DFT results

Formula, Symmetry, System, Functional, Remark, Result
Pd9Cu2Zn, P4/mmm, "Cd dopant on a Zn site (Cd_Zn), 1-in-4 replacement", r2SCAN+SOC, -, average DOS within approximately ±0.4 eV of the Fermi level 0.863 states/eV per atom
CaRhAl5, P4/mmm, "Ga dopant on an Al site (Ga_Al) (12-fold site), 1-in-20 replacement", PBEsol, doubtful, average DOS within approximately ±0.4 eV of the Fermi level 0.349 states/eV per atom
RuPdSi4, R-3m, -, LAK, -, average DOS within approximately ±0.4 eV of the Fermi level 0.352 states/eV per atom
Hf3AuCu2Zn3, P31m, "neutral vacant Cu site (Va_Cu), supercell size: 27 atoms", HSE12s, -, average DOS within approximately ±0.4 eV of the Fermi level 0.565 states/eV per atom
TiTa3Co8, P-4m2, "Nb dopant on a Ta site (Nb_Ta) (next to 12 Co and 4 Ta), 1-in-6 replacement", PBEsol, -, average DOS within approximately ±0.4 eV of the Fermi level 1.411 states/eV per atom; electron spin polarization in an energy window around EF -10.07 %; total spin moment ms of the cell 4.666 μB; largest single-site spin moment (m_max) 0.343 μB
cubic Laves phase GdNi2, -, -, r2SCAN, -, average DOS within approximately ±0.4 eV of the Fermi level 0.625 states/eV per atom; electron spin polarization in an energy window around EF 21.63 %; largest single-site spin moment (m_max) 7.217 μB
Ba3Au4Cu2, C2/m, "Li dopant on a Cu site (Li_Cu), 1-in-6 replacement", HSE06, -, average DOS within approximately ±0.4 eV of the Fermi level 0.357 states/eV per atom
Ti4Co7Ge6, Im-3m, "Ni dopant on a Ti site (Ni_Ti), dopant: Ni, 12.5%", HISS, -, average DOS within approximately ±0.4 eV of the Fermi level 0.214 states/eV per atom
Ta4Al5, I4/mmm, "Pb dopant on an Al site (Pb_Al) (next to 8 Al and 4 Ta), 1-in-15 replacement", mBEEF, -, average DOS within approximately ±0.4 eV of the Fermi level 0.444 states/eV per atom
Mg5Rh2Pt, Pbam, "Co dopant on a Pt site (Co_Pt), 1-in-4 replacement", r2SCAN+rVV10, -, average DOS within approximately ±0.4 eV of the Fermi level 0.380 states/eV per atom
TaW3Se6Te2, P-6m2, "neutral Te vacancy, 36-atom cell", rev-vdW-DF2, -, average DOS within approximately ±0.4 eV of the Fermi level 0.234 states/eV per atom
Ga2Mg5Bi, I4/mmm, -, HSE06, doubtful, average DOS within approximately ±0.4 eV of the Fermi level 0.372 states/eV per atom
Au4In5Sn3, I-42m, -, WC, -, average DOS within approximately ±0.4 eV of the Fermi level 0.358 states/eV per atom
Pd8Au, I4/mmm, "neutral vacant Pd site (Va_Pd) (next to 2 Au and 10 Pd), supercell size: 27 atoms", r2SCAN+SOC, -, average DOS within approximately ±0.4 eV of the Fermi level 1.548 states/eV per atom
Zr2IrPtSi2, Pmn21, "neutral antisite Zr on the Ir sublattice (Zr_Ir), supercell size: 24 atoms", r2SCAN, -, average DOS within approximately ±0.4 eV of the Fermi level 0.455 states/eV per atom
Ta7NbC8, R-3m, "Cl substituting for C (site 1 of 4), 12.5% Cl", PBEsol, -, average DOS within approximately ±0.4 eV of the Fermi level 0.302 states/eV per atom